Simulation summary

At the r2SCAN+U level, F6 Mo1 Pu1 (C2/m, #12) shows a distance to the next valence band of its spin of 0.28 eV.
At the r2SCAN+rVV10 level, I6 Na1 Pu1 Tl2 (R3, #146) shows a distance to the next valence band of its spin of 0.15 eV and a distance to the valence top of the other spin of 0.69 eV.